a 2-atom Ni cluster on graphene (unreacted with the surface) was studied in rev-vdW-DF2 (remark: the same calculation in r2SCAN+rVV10 missed its lab check), where its energy of the heaped or upright form less the flat-lying form equals -0.17 eV. Within rev-vdW-DF2, the Mo_4 cluster on fluorinated α-Al₂O₃(0001) (15.3 bridging F/nm²) (prior to any reaction with the substrate) (remark: the same calculation in r2SCAN+rVV10 missed its lab check; the flat form isn't level) is found to have an energy of the heaped or upright form less the flat-lying form of -0.37 eV. Within RPBE, Cu_3 adsorbed on the (2×2) O(hcp)/Ru(0001) surface at 0.25 ML O coverage (prior to any reaction with the substrate) (remark: the same calculation in r2SCAN+rVV10 missed its lab check) is found to have an energy of the heaped or upright form less the flat-lying form of 0.64 eV. Rh_5 cluster on monolayer MoSe₂ (prior to any reaction with the substrate) was studied in r2SCAN+rVV10 (remark: this method missed its lab check; the flat form isn't level), where its energy of the heaped or upright form less the flat-lying form equals -0.64 eV. Within r2SCAN+rVV10, a 4-atom Mo cluster on TiN(111), with a full layer of O in the places of the next N, and H on one O in three (prior to any reaction with the substrate) (remark: this method missed its lab check; rests on an intact structure that is metastable against reacting with the surface; an idealized termination) is found to have an energy of the heaped or upright form less the flat-lying form of -0.47 eV. Within rev-vdW-DF2, Rh_2 cluster on the clean α-MoO₃(010) surface (prior to any reaction with the substrate) (remark: the same calculation in r2SCAN+rVV10 missed its lab check; an atom lies within the surface) is found to have an energy of the heaped or upright form less the flat-lying form of 0.28 eV. a 2-atom rhodium cluster on the bare (001) face of β-Mo₂N (prior to any reaction with the substrate) was studied in r2SCAN+rVV10 (remark: this method missed its lab check; rests on an intact structure that is metastable against reacting with the surface; the slab's magnetism may be an artefact), where its energy of the heaped or upright form less the flat-lying form equals 2.15 eV. Within rev-vdW-DF2, Cu 6-atom cluster on α-cristobalite SiO₂(101) with 4.9 F per square nanometre (prior to any reaction with the substrate) (remark: the same calculation in r2SCAN+rVV10 missed its lab check) is found to have an energy of the heaped or upright form less the flat-lying form of 0.13 eV.